crystal & symmetry & case & theory & remark & result \\
\hline
Cs2IrCl6 & Fm-3m & (110) surface, ending in 2 Cl over Cs2IrCl2 & r2SCAN+rVV10 & - & surface energy per unit area 0.23 J/m2 \\
Ba1 O9 Rb1 Sc1 Si3 & P2$_1$/c, No. 14 & La$_{\mathrm{Ba}}$ defect & r2SCAN with HSE06 band edges & further charges may be stable & unpaired electron count at charge +1 0.00; unpaired electron count at charge 0 1 \\
C1 O5 Ti4 & C2/m, No. 12 & (001) slab, O termination above Ti and, on the other side, O termination above O and Ti & r2SCAN+U & - & average surface formation energy 1.02 J/m2; tensile surface stress averaged over both faces and all in-plane directions -0.5 N/m \\
Ba1 N8 Si6 & Imm2, No. 44 & V$_{\mathrm{Si}}$ defect, 4d site at (0, 0.37, 0.48) & r2SCAN with HSE06 band edges & - & unpaired electron count at charge +4 0.00; unpaired electron count at charge +2 0.00; unpaired electron count at charge +1 1; unpaired electron count at charge 0 0.00; unpaired electron count at charge -1 1; unpaired electron count at charge -2 0.00 \\
As1 Ga4 Sb3 & P-43m, No. 215 & Sb$_{\mathrm{Ga}}$ defect, in the growth regime where the defect forms most readily & r2SCAN+rVV10 with HSE06 band edges & further charges may be stable & formation energy at the VBM for charge state +2 1.04 eV; formation energy at the VBM for charge state +1 1.21 eV \\
BaZrO3 & R-3c & N on O's site, in the growth that favours it most & r2SCAN with HSE06 band edges & further charges may be stable & formation energy (E$_F$ = E$_g$/2) 1.47 eV \\
ThCoGa & P-62m & (0001) surface, ending in Co2Ga3 over Th3Co and, on the other side, ending in Th3Co over Co2Ga3 & DFT-r2SCAN & - & average surface formation energy 1.77 J/m2; tensile surface stress averaged over both faces and all in-plane directions 1.0 N/m \\
Ca1 Cu1 F1 S1 & P4/nmm, No. 129 & V$_{\mathrm{S}}$ defect, in the growth regime where the defect forms most readily & r2SCAN with HSE06 band edges & further charges may be stable & formation energy at the VBM for charge state 0 2.28 eV; formation energy at the VBM for charge state -1 4.99 eV; formation energy at the VBM for charge state -2 7.74 eV \\
B1 Mg1 & R-3m, No. 166 & (0001) slab, Mg termination above 2 B & DFT-r2SCAN & - & vertical relaxation of surface magnesium (negative towards the centre of the slab) 0.02 Å \\
As3 La4 & I-43d, No. 220 & (211) slab, a half-occupied layer of La termination above La and As & r2SCAN+rVV10 & - & average surface formation energy 1.13 J/m2; tensile surface stress averaged over both faces and all in-plane directions 0.7 N/m \\
S1 Se1 Zn2 & R3m, No. 160 & V$_{\mathrm{S}}$ defect & DD-RSH-CAM & further charges may be stable & (0/+2) level relative to the valence band maximum 1.68 eV; (0/+2) level's depth below the conduction band minimum 1.55 eV; (-2/0) level relative to the valence band maximum 2.87 eV; (-2/0) level's depth below the conduction band minimum 0.36 eV \\
Bi4 Nb1 Ti4 & I4/m, No. 87 & (110) slab, Bi termination above Ti & DFT-r2SCAN & - & surface energy per unit area 0.36 J/m2 \\
CaSc4Pd5 & P4/mmm & (101) surface, ending in half a plane of CaPd over ScPd & DFT-r2SCAN & - & direction-averaged surface stress (tensile positive) 0.6 N/m \\
Al2O3 & - & S migration by the interstitial mechanism, corundum, charge +2 & RPA+ on HSE06's orbitals & this method missed its lab check & 3D migration barrier 2.32 eV \\
Cu1 K1 Se3 Zr1 & Cmcm, No. 63 & (010) slab, a half-occupied layer of K termination above 2 Se & DFT-r2SCAN & - & direction-averaged surface stress (tensile positive) -0.1 N/m \\
Ag3 Bi1 O4 & P-43n, No. 218 & (111) slab, a half-occupied layer of Bi termination above 3 O & DFT-r2SCAN & - & work function Φ 4.77 eV \\